DFT results

| Crystal | Symmetry | System | Method | Remark | Result | experimental value |
|---|---|---|---|---|---|---|
| Fr2I6Pt | - | thin film exposing the (111) face, approximately 13 Å thick, indexed in the ordered unit cell, with Cs on the outermost Fr sites | r2SCAN | - | electron affinity χ 4.69 eV | - |
| (001)-oriented AuCu3In surface | Imma | 19.1 Å thick layer | optPBE-vdW | doubtful: it includes the strain energy of another functional's geometry | surface energy γ 1.12 J/m² | - |
| Sb2SnTe4 | R-3m | lithium substituting for tin, substituted fraction x = 1/4 | rVV10 | - | theoretical largest spacing between adjacent energy levels near the Fermi level 0.394 eV; theoretical E_LUMO − E_HOMO 0.000 eV | - |
| Ag2Co2Cu | - | thin film exposing the (001) face, approximately 11 Å thick, indexed in the ordered unit cell, with In on the outermost Ag sites | PBEsol+DMFT | - | largest screened d-shell local moment in the paramagnetic phase 1.130 μ_B; largest equal-time local magnetic moment of any d shell 1.683 μ_B; quasiparticle mass enhancement 1/Z 2.924 | - |
| CoPtZn2 | Fm-3m | (110) surface, 4.2 Å film | HSE06 | - | DOS near EF (about ±0.2 eV) 0.292 states/eV per atom; spin polarization near the Fermi level 4.88 %; maximum site-projected spin moment 1.997 μ_B | - |
| (110)-oriented Mg4Zn5Zr surface | P4/mmm | 4.5 Å thick layer | r2SCAN+D3(BJ) | - | electron work function 3.61 eV | - |
| AsPRu | P2/m | neutral arsenic-on-ruthenium antisite defect (next to 2 As and 4 P), vs. pure elements, 24 atoms/cell | r2SCAN | - | defect formation enthalpy ΔHf 4.80 eV | - |
| NbRu2Ta2W | Cmmm | neutral tantalum vacancy, vs. pure elements, 24 atoms/cell | r2SCAN+SOC | - | defect formation enthalpy ΔHf 2.68 eV | - |
| Cr3Si-type Nb3Pt | - | - | PBEsol | - | DOS near EF (about ±0.4 eV) 1.083 states/eV per atom | - |
| HfS4Sn | P-3m1 | aluminum substituting for tin, doped with 25% aluminum | HSE06+D3(BJ) | doubtful | M_tot per cell 0.125 μ_B; maximum site-projected spin moment 0.045 μ_B | - |
| Br4CaRb2 | C2/m | tellurium substituting for bromine (next to 2 Ca), substituted fraction x = 1/20 | PBEsol | - | M_tot per cell 1 μ_B | - |
| half-Heusler GeNiTi | F-43m | - | sX-LDA | - | theoretical direct band gap 1.078 eV | - |
| strontium pyrotantalate | C2/m | - | r2SCAN+rVV10 | - | theoretical largest spacing between adjacent energy levels near the Fermi level 4.981 eV; theoretical E_LUMO − E_HOMO 4.981 eV | Sr2Ta2O7 (Cmcm): band gap 4.6 eV (powder) |
| Al2CTa3 | P4132 | sulfur substituting for carbon, substituted fraction x = 1/4 | r2SCAN | - | a-axis length 7.139 Å; average nearest-neighbor distance at the 6-coordinate dopant site 2.387 Å; volumetric strain based on volume per atom 3.434 % | - |
| Heusler Co2GaNb | - | indium substituting for gallium, substituted fraction x = 1/8 | r2SCAN+rVV10 | - | DOS near EF (about ±0.4 eV) 0.258 states/eV per atom; spin polarization near the Fermi level 73.92 %; M_tot per cell 16 μ_B; maximum site-projected spin moment 1.169 μ_B | - |
| Rb2TeO2F4 | C2/m | - | r2SCAN+D4 | - | conduction-band effective mass 0.82 m₀ | - |
| LaPd2SbP | P4/nmm | (100) surface, 6.7 Å film | r2SCAN | - | electron work function 4.08 eV | - |
| (11-20)-oriented KSbZn surface | P63/mmc | 6.7 Å thick layer | HSE06 | - | VBM depth below vacuum 4.28 eV | - |
| Mo8P5 | Pm | neutral molybdenum vacancy (site 5 of 8), 26-atom simulation cell, Mo-rich chemical potentials | SG4 | doubtful: it includes the strain energy of another functional's geometry | defect formation enthalpy ΔHf 1.80 eV | - |
| CoF6Li2Mg | R3 | - | CAM-B3LYP | - | theoretical energy band gap 8.75 eV | - |
| AlNb3Ru4 | P4/mmm | - | PET-MAD-S 1.6 (machine-learned potential) | - | bulk modulus K 188 GPa | - |
| Al7As6Sb | R3m | neutral arsenic vacancy (site 6 of 6), 42-atom supercell | r2SCAN | - | average outward displacement of the defect's nearest neighbors -0.448 Å; maximum atomic displacement in the host lattice 1.252 Å | - |
| BeZnS2 | Cm | - | PBEsol | - | theoretical energy band gap 2.68 eV | - |
| BaGe2Ru2 | Fddd | neutral ruthenium-on-germanium antisite defect, 30-atom supercell | r2SCAN+SOC | - | DOS near EF (about ±0.4 eV) 0.438 states/eV per atom | - |
| Ir8V | - | thin film exposing the (110) face, around 11 Å thick, {100} surface in the parent cubic setting, substitutional Co on the outermost Ir sites | PBEsol | - | DOS near EF (about ±0.2 eV) 1.278 states/eV per atom; spin polarization near the Fermi level -32.14 %; maximum site-projected spin moment 1.407 μ_B | - |
| CoNi2Pt2Si4 | - | thin film exposing the (11-20) face, ca. 8 Å thick, outermost cobalt exchanged for iridium | r2SCAN | - | electron work function 5.02 eV | - |
| ordered Ba0.8Sr0.2Au | P4/mmm | - | PBEsol | - | DOS near EF (about ±0.4 eV) 0.690 states/eV per atom | - |
| delta′-dititanium nitride | - | aluminum substituting for titanium, doped with 12.5% aluminum | PBEsol | - | DOS near EF (about ±0.4 eV) 0.495 states/eV per atom | - |
| CrMnRuSb | F-43m | - | PET-OMat-S (machine-learned potential) | - | mean atomic volume 14.8 Å^3/atom | - |
| CoCuS2 | - | thin film exposing the (11-20) face, approximately 12 Å thick, indexed in the ordered unit cell, with Cd on the outermost Co sites | r2SCAN | - | electron work function 5.06 eV | - |
| AgZn4 | C2/m | - | HSE06 | - | DOS near EF (about ±0.4 eV) 0.233 states/eV per atom | - |
| In3Al2N2P3 | Imm2 | (100) surface, 5.6 Å film | PBEsol | - | electron affinity χ 4.55 eV | - |